Calculated properties

Within PBEsol+DMFT, a substitutional iron atom in gray tin (tin) (3.12% Fe) is found to have a largest long-lived d-shell local moment in the paramagnetic state of 2.819 μ_B and a largest unscreened (instantaneous) d-shell local moment of 2.941 μ_B.

CoGe (space group Pnma) was studied in PBEsol+DMFT, where its largest long-lived d-shell local moment in the paramagnetic state equals 0.213 μ_B, its largest unscreened (instantaneous) d-shell local moment equals 1.377 μ_B and its effective mass enhancement equals 1.440.